DFT results

crystal, symmetry, case, method, remark, electron effective mass [mₑ], measured
double perovskite TiLa2MgO6, -, "+1.6% [100] uniaxial strain, lateral dimensions fixed", DFT-PBEsol, -, 2.10, -
ZnCd2F2Br4, P4/mmm, -, DFT-r2SCAN, -, 0.29, -
GaAs, F-43m, on the lattice of GaP, WC, -, 0.30, "unstrained GaAs (cubic, F-43m): electron mass = 0.067 m_e (300 K)"
inverse spinel Ga2MgO4, "Imma, no. 74", "-2.4% [010] uniaxial strain, lateral dimensions fixed", GLLB-SC, -, 0.32, -
ScSb3Se2Te4, "R3m, no. 160", -, PBE+D3(BJ), -, 0.36, -
CSi3O8, "P3m1, no. 156", -, RPBE, -, 0.75, -
TiO2, "P6222, no. 180", -, WC, -, 1.17, "TiO2 (anatase, I41/amd): electron mass = 1 m_e (single crystal)"
SnTl2Cl6, "Fm-3m, no. 225", -, WC, -, 0.47, -
SnSrHf2O6, Pmm2, -, DFT-PBE, doubtful, 1.24, -
NaCl-type CsI, -, -3% equibiaxial strain in (001), DFT-PBE, -, 0.33, "unstrained CsI (CsCl type, Pm-3m): electron mass = 0.42 m_e (band mass, not polaron mass)"
thorianite (ThO2), -, "+2% (001) biaxial strain, out-of-plane dimension fixed", DFT (LDA), doubtful, 1.60, -
YLuSi2O7, C2, -, DFT-PBEsol, -, 0.48, -
Ti2CaSrO6, "I-42m, no. 121", shear strain of +1.5% between the [100] and [001] directions, r²SCAN+D3(BJ), -, 0.82, -
Al4CdO7, "C2/c, no. 15", uniaxial [100] strain of +1.2%, DFT-PBEsol, -, 0.39, -
ordered W0.75Mo0.25O3, "I4mm, no. 107", uniaxial [001] strain of +0.8%, DFT-PBEsol, doubtful, 0.23, -
AlYLa2O6, "P3m1, no. 156", -, DFT-PBE, -, 0.63, -
V6Na3N11, "P4bm, no. 100", "+3.6% (100) biaxial strain, out-of-plane dimension fixed", r²SCAN+D3(BJ), -, 1.56, -
Al2YLaO6, "P4/mmm, no. 123", -, DFT-PBE, -, 0.52, -
Ca2ZrSnO6, P4/mmm, -, vdW-DF-cx, -, 0.36, -
NaLiH2, P4/mmm, "+2% biaxial strain in the (001) plane, other dimensions held", DFT-PBEsol, -, 0.45, -
Ta2MgO6, "P42/mnm, no. 136", uniaxial [001] strain of -1.6%, DFT-PBE, "doubtful: the k-points may have missed a band edge, or a crossing of bands", 1.31, -
ordered Mg0.6Zn0.4O, "R-3m, no. 166", -, AM05, -, 0.32, -
AlRbO2, "Fd-3m, no. 227", "+3% (110) biaxial strain, out-of-plane dimension fixed", DFT (LDA), -, 0.37, -
Ti2HfSr3O9, "P4/mmm, no. 123", -, DFT-PBE, -, 0.65, -